Computed values

Task: estimate the PET-OMat-S (machine-learned potential) result for MgCa$_{2}$F$_{6}$ [P$\bar{3}$1m, trigonal] (uniaxial [0001] strain of -1.5%).
Answer: average volume per atom 13.9 Å³ per atom

Q: What does EAM (force field) give for Pd$_{2}$Ag$_{2}$Al [I4/mmm, tetragonal] (remark: doubtful: it relaxed to a cell whose proportions differ from the given one's by over 8%)?
A: The B$_{0}$ is 126 GPa.

Q: What does optB88-vdW give for YPd$_{6}$Al [P4/mmm, tetragonal] (remark: doubtful: it includes the strain energy of another functional's geometry)?
A: The formation energy is -0.72 eV per atom.

Task: estimate the r2SCAN+SOC result for Mg$_{3}$Pb$_{4}$S$_{7}$ [R$\bar{3}$m, rhombohedral] (remark: doubtful: it includes the strain energy of another functional's geometry).
Answer: formation energy -0.98 eV per atom

Q: What does DFT (PBEsol) give for Pt$_{3}$O$_{8}$ [R$\bar{3}$, rhombohedral] (remark: without LO-TO splitting)?
A: The top zone-centre optical mode is 680 1/cm.

Q: What does DFT-LDA give for AgPS [Pnma, orthorhombic]?
A: The DOS near E$_{F}$ (about ±0.4 eV) is 0.080 states/eV per atom.

Q: What does DFT-LDA give for SrAl$_{2}$Y [Fm$\bar{3}$m, cubic]?
A: The average volume per atom is 24.7 Å³ per atom.

Q: What does rev-vdW-DF2 give for Sc$_{2}$PdPtZn [Cm, monoclinic]?
A: The DOS near E$_{F}$ (about ±0.4 eV) is 0.671 states/eV per atom.